First-principles data

PBEsol gives Sb substituting for S (site 1 of 2) in CsCoS2 in Immm (1 in 16) a DOS within ~0.4 eV of E$_{F}$ of 0.797 states/eV per atom, a spin polarization near the Fermi level of -9.60 %, a cell spin magnetic moment of 4.757 μB and a maximum site-projected spin moment of 0.483 μB. r2SCAN predicts that $\mathrm{Ge_{Ga}}$ in Ga$_{2}$Co$_{5}$Fe in #139 (1 in 8) has a DOS within ~0.4 eV of E$_{F}$ of 0.568 states/eV per atom, a spin polarization near the Fermi level of -43.00 %, a cell spin magnetic moment of 43.22 μB and a maximum site-projected spin moment of 3.083 μB. HSE06 gives Zr4CuSe4S4 in F-43m a DOS within ~0.4 eV of E$_{F}$ of 0.263 states/eV per atom. r²SCAN+SOC predicts that $\mathrm{In_{Al}}$ (q = 0) in AlInAu$_{2}$Pd$_{2}$Ti$_{2}$ in #115 (32-atom cell) has a DOS within ~0.4 eV of E$_{F}$ of 0.543 states/eV per atom. r²SCAN+SOC gives a neutral Ag vacancy (site 5 of 5) in Ag12GaSn3 in P4/mmm (32-atom cell) a DOS within ~0.4 eV of E$_{F}$ of 0.316 states/eV per atom. HSE06 gives Zn$_{5}$Pd in #189 a DOS within ~0.4 eV of E$_{F}$ of 0.214 states/eV per atom. HSE06 predicts that AlFe$_{8}$Ti$_{3}$ in #156 (remark: doubtful) has a DOS within ~0.4 eV of E$_{F}$ of 0.356 states/eV per atom, a spin polarization near the Fermi level of -8.24 % and a maximum site-projected spin moment of 2.739 μB. r2SCAN gives Zn substituting for In (next to 1 In and 11 Pd) in Pd13In3 in Amm2 (1 in 6) a DOS within ~0.4 eV of E$_{F}$ of 0.784 states/eV per atom. r2SCAN gives Al$_{4}$Pt$_{3}$IrCa$_{2}$ in #115 a DOS within ~0.4 eV of E$_{F}$ of 0.388 states/eV per atom. OFR2 gives $\mathrm{V_{N}}$ (q = 0) (6-fold site) in Ta$_{3}$TiMg$_{3}$N$_{8}$ in #166 (30-atom cell) a DOS within ~0.4 eV of E$_{F}$ of 0.203 states/eV per atom. r²SCAN+SOC gives AgPt$_{3}$ in #187 a DOS within ~0.4 eV of E$_{F}$ of 0.966 states/eV per atom. PBEsol gives $\mathrm{La_{Ba}}$ (site 1 of 2) in six-layer hexagonal barium ruthenate (1 in 6) a DOS within ~0.4 eV of E$_{F}$ of 0.626 states/eV per atom. HSE06 predicts that $\mathrm{Mn_{Sb}}$ (q = 0) in RuMnCrSb in #216 (32-atom cell) has a DOS within ~0.4 eV of E$_{F}$ of 0.230 states/eV per atom, a spin polarization near the Fermi level of 34.46 %, a cell spin magnetic moment of 67.15 μB and a maximum site-projected spin moment of 4.373 μB. PBEsol gives infinite-layer CuCaO$_{2}$ a DOS within ~0.4 eV of E$_{F}$ of 0.182 states/eV per atom. r2SCAN gives Mo substituting for Cu (site 1 of 2) in Cu3SbSe4 in I-42m (6.67% Mo) a DOS within ~0.4 eV of E$_{F}$ of 0.378 states/eV per atom. r2SCAN gives In substituting for Si (site 2 of 5) in SnSi5 in Cmc21 (1 in 30) a DOS within ~0.4 eV of E$_{F}$ of 0.091 states/eV per atom. PBEsol predicts that Zn substituting for Al (next to 2 Al, 4 B and 8 Fe) in Fe4Al3B2 in P4/mmm (1 in 12) has a DOS within ~0.4 eV of E$_{F}$ of 0.670 states/eV per atom. TPSS predicts that W$_{3}$Se$_{2}$ in #139 has a DOS within ~0.4 eV of E$_{F}$ of 0.749 states/eV per atom. PBEsol gives a neutral Al vacancy (12-fold site) in MgPtAl5 in P4/mmm (28-atom cell) a DOS within ~0.4 eV of E$_{F}$ of 0.369 states/eV per atom. PBEsol predicts that Ti5VRh6 in Immm has a DOS within ~0.4 eV of E$_{F}$ of 0.765 states/eV per atom. r2SCAN gives $\mathrm{V_{Pd}}$ (q = 0) in PdCsTe in #12 (36-atom cell) a DOS within ~0.4 eV of E$_{F}$ of 0.407 states/eV per atom. HSE06 gives Sc6IrTe2 in P31m a DOS within ~0.4 eV of E$_{F}$ of 0.738 states/eV per atom. HSEsol gives a neutral Mg vacancy in Mg2RhSi in P63/mmc (32-atom cell) (remark: doubtful) a DOS within ~0.4 eV of E$_{F}$ of 0.277 states/eV per atom. HSE06 gives ZnTiInScN in #47 a DOS within ~0.4 eV of E$_{F}$ of 0.418 states/eV per atom. r2SCAN predicts that $\mathrm{Pd_{La}}$ (q = 0) (8-fold site) in PdLa$_{2}$Ge$_{2}$ in #12 (30-atom cell) has a DOS within ~0.4 eV of E$_{F}$ of 0.495 states/eV per atom. r²SCAN+D3(BJ)+SOC predicts that $\mathrm{Pt_{Ir}}$ (6-fold site) in Pd$_{2}$Ir$_{7}$La$_{3}$ in #12 (1 in 21) has a DOS within ~0.4 eV of E$_{F}$ of 0.732 states/eV per atom. PBEsol gives $\mathrm{I_{Te}}$ in Pd$_{5}$ScTe in #123 (1 in 4) a DOS within ~0.4 eV of E$_{F}$ of 0.408 states/eV per atom. HSEsol+SOC predicts that $\mathrm{Ga_{Ni}}$ (next to 7 Al, 1 Cu and 6 Ni) in Al$_{5}$CuNi$_{6}$ in #12 (1 in 12) has a DOS within ~0.4 eV of E$_{F}$ of 0.284 states/eV per atom. r²SCAN+D3(BJ) gives Al$_{4}$Ga$_{3}$InCa$_{2}$ in #115 a DOS within ~0.4 eV of E$_{F}$ of 0.246 states/eV per atom. BEEF-vdW gives $\mathrm{v_{C}}$ (q = 0) in W$_{3}$V$_{2}$CN$_{4}$ in #156 (40-atom cell) (remark: doubtful: the average over energy may be far from the value at the Fermi level itself, and can even change the other way) a DOS within ~0.4 eV of E$_{F}$ of 0.469 states/eV per atom. HSE03 gives $\mathrm{Pb_{Hf}}$ in NbTa$_{2}$HfC$_{4}$ in #160 (1 in 4) a DOS within ~0.4 eV of E$_{F}$ of 0.277 states/eV per atom. PBEsol gives Zn$_{9}$AgIr$_{2}$ in #123 a DOS within ~0.4 eV of E$_{F}$ of 0.298 states/eV per atom.